compound & space group & theory & remark & E$_{mix}$ (ref. Y$_3$AlO and Lu$_3$AlO, both Pm$\bar{3}$m) [meV/atom] \\
\hline
Y$_3$Lu$_3$Al$_2$O$_2$ & Fmmm, No. 69 & HSE06 & doubtful: the cell and its end members may not have kept one structure & -5.234 \\